DFT results

Calculations on Ba16LaCu7TaTe7O48 (No. 123) with r2SCAN+U yield a largest atomic magnetic moment of 0.73 μB, a net magnetization of 0.00 T and an energy gain of the FM state over the most stable alternative spin configuration of -12 meV per magnetic atom. With r2SCAN+U+rVV10, we obtain for CuCrO4 (Cmcm) a largest atomic magnetic moment of 0.72 μB, a net magnetization of 0.00 T and an energy gain of the FM state over the most stable alternative spin configuration of -3 meV per magnetic atom. With r²SCAN, we obtain for RbSc15O4 (No. 164) (remark: the magnetic order is undecided) a largest atomic magnetic moment of 0.47 μB, a net magnetization of 0.23 T, a magnitude of the spin polarization at the Fermi level of 16 % and an energy gain of the FM state over the most stable alternative spin configuration of 0.0 meV per magnetic atom. With r²SCAN, we obtain for Mn3Ga2Al (No. 65) a largest atomic magnetic moment of 3.38 μB, a net magnetization of 0.00 T, a magnitude of the spin polarization at the Fermi level of 0.00 % and an energy gain of the FM state over the most stable alternative spin configuration of -61 meV per magnetic atom. With r²SCAN, we obtain for Al2Ti7O15 (C2/m) (remark: the magnetic order is undecided) a largest atomic magnetic moment of 0.40 μB, a net magnetization of 0.15 T, a magnitude of the spin polarization at the Fermi level of 89 % and an energy gain of the FM state over the most stable alternative spin configuration of 2 meV per magnetic atom. With r²SCAN, we obtain for Co19Ir5 (No. 187) a largest atomic magnetic moment of 2.01 μB, a net magnetization of 1.64 T, a magnitude of the spin polarization at the Fermi level of 59 % and an energy gain of the FM state over the most stable alternative spin configuration of 70 meV per magnetic atom. Calculations on Fe7Al (No. 139) with r²SCAN yield a largest atomic magnetic moment of 2.70 μB, a net magnetization of 2.16 T, a magnitude of the spin polarization at the Fermi level of 27 % and an energy gain of the FM state over the most stable alternative spin configuration of 89 meV per magnetic atom. Calculations on TbMoSi (No. 59) with r²SCAN (remark: 4f moments left out; the magnetic order is undecided) yield a largest atomic magnetic moment of 0.12 μB, a net magnetization of 0.00 T, a magnitude of the spin polarization at the Fermi level of 0.00 % and an energy gain of the FM state over the most stable alternative spin configuration of -2.9 meV per magnetic atom. Calculations on LiMg2AlV4O8 (I4/mmm) with r2SCAN+U yield a largest atomic magnetic moment of 2.16 μB, a net magnetization of 0.00 T and an energy gain of the FM state over the most stable alternative spin configuration of -229 meV per magnetic atom. Calculations on CuTa2O6 (No. 14) with HSE yield a largest atomic magnetic moment of 0.78 μB, a net magnetization of 0.00 T and an energy gain of the FM state over the most stable alternative spin configuration of -2 meV per magnetic atom. With r²SCAN, we obtain for NiZr4Te8 (P-3m1) a largest atomic magnetic moment of 0.70 μB, a net magnetization of 0.00 T, a magnitude of the spin polarization at the Fermi level of 0.00 % and an energy gain of the FM state over the most stable alternative spin configuration of -14 meV per magnetic atom. Calculations on FeIn2CrO6 (No. 146) with HSE yield a largest atomic magnetic moment of 4.01 μB, a net magnetization of 0.21 T and an energy gain of the FM state over the most stable alternative spin configuration of -31 meV per magnetic atom.